calcium monosilicide [Cmcm, #63], point defect V_Ca; PBEsol + transition-state theory with r2SCAN vibrations (remark: the same calculation in r2SCAN missed its lab check on diffusion in compounds); log10 Dd ∥ c (defect diffusivity in cm²/s, T = 300 °C) -12.3
CaSi2 [R-3m], Ca vacancy; RPBE + transition-state theory with r2SCAN vibrations (remark: the same calculation in r2SCAN missed its lab check on diffusion in compounds; a lower path may exist); log10 Dd ∥ c (defect diffusivity in cm²/s, T = 300 °C) -40.0
Al3Ti [I4/mmm], Al on Ti's site paired with one Ti vacancy, D022 structure; PBEsol + transition-state theory with r2SCAN vibrations (remark: the same calculation in r2SCAN missed its lab check on diffusion in compounds); base-10 logarithm of the point-defect diffusivity (cm²/s) at 300 °C for migration within the basal plane -28.0
trimolybdenum silicide [Pm-3n, #223], point defect Mo_i; r2SCAN + transition-state theory with r2SCAN vibrations (remark: this method missed its lab check on diffusion in compounds; its lowest form is Mo on Si's site plus Si interstitial); log10(D_defect / cm² s⁻¹) at 300 °C -10.3
Pt2Si [I4/mmm], interstitial Pt; PBEsol + transition-state theory with r2SCAN vibrations (remark: the same calculation in r2SCAN missed its lab check on diffusion in compounds); base-10 logarithm of the point-defect diffusivity (cm²/s) at 300 °C for migration within the basal plane -10.1
Al8Mo3 [C2/m], Al-Mo divacancy, cell with β = 101°; PBEsol + transition-state theory with r2SCAN vibrations (remark: the same calculation in r2SCAN missed its lab check on diffusion in compounds; a lower path may exist; the path runs obliquely to this direction); log10 Dd ∥ a (defect diffusivity in cm²/s, T = 300 °C) -34.1
adatom of silicon on the C49 HfSi2(001) surface terminated by both hafnium and silicon, ideal, unreconstructed surface; r2SCAN + transition-state theory with r2SCAN vibrations (remark: this method missed its lab check on pure metals' adatoms; uses lower magnetic states in which it wasn't relaxed; this ideal face wouldn't be stable in equilibrium); log10 of the single-defect diffusivity in the [100] direction in cm² s⁻¹ at 300 °C -6.9
Si surface vacancy on CuAl2-structured Hf2Si(101) with mixed Hf–Si termination, bulk-truncated surface, most stable termination; PBEsol + transition-state theory with r2SCAN vibrations (remark: the same calculation in r2SCAN missed its lab check on pure metals' adatoms; this ideal face wouldn't be stable in equilibrium); lg D_defect (D in cm²/s, 300 °C, ⊥ [-1-11]) -27.6; log10 of the mass-transfer surface diffusivity δs·Ds in cm^3/s across [-1-11] at 100 °C, stoichiometric composition -67.8; log10 of the mass-transfer surface diffusivity δs·Ds in cm^3/s across [-1-11] at 300 °C, stoichiometric composition -47.1; log10 of the mass-transfer surface diffusivity δs·Ds in cm^3/s across [-1-11] at 400 °C, stoichiometric composition -41.4
Al3Ni [Pnma, #62], Ni–vacancy pair on the Al sublattice; RPBE + transition-state theory with r2SCAN vibrations (remark: the same calculation in r2SCAN missed its lab check on diffusion in compounds; its lowest form is Ni vacancy plus 2 × Ni on Al's site; a lower path may exist); log10 Dd ∥ c (defect diffusivity in cm²/s, T = 300 °C) -11.6
the Al adatom on Al/Ru-terminated Os2Al3-type Ru2Al3(112), ideal cut, lowest-energy termination; RPBE + transition-state theory with r2SCAN vibrations (remark: the same calculation in r2SCAN missed its lab check on pure metals' adatoms; a lower path may exist; this ideal face wouldn't be stable in equilibrium; uses lower magnetic states in which it wasn't relaxed); lg D_defect (D in cm²/s, 300 °C, ⊥ [-110]) -13.2
rhodium monosilicide [Pnma, #62], V_RhV_Si; PBEsol + transition-state theory with r2SCAN vibrations (remark: the same calculation in r2SCAN missed its lab check on diffusion in compounds; a lower path may exist); log10 of the defect diffusion coefficient along the b axis in cm²/s at 300 °C -13.7
Os vacancy on the Al-terminated (100) surface of CsCl-type OsAl, bulk-truncated surface, most stable termination; r2SCAN + transition-state theory with r2SCAN vibrations (remark: this method missed its lab check on pure metals' adatoms; uses lower magnetic states in which it wasn't relaxed); log10 D_defect (cm²/s) at 300 °C -25.5; decimal logarithm of the thickness-weighted surface mass diffusivity δD in cm³/s at 100 °C in the stoichiometric crystal -59.0; decimal logarithm of the thickness-weighted surface mass diffusivity δD in cm³/s at 300 °C in the stoichiometric crystal -41.1; decimal logarithm of the thickness-weighted surface mass diffusivity δD in cm³/s at 400 °C in the stoichiometric crystal -36.1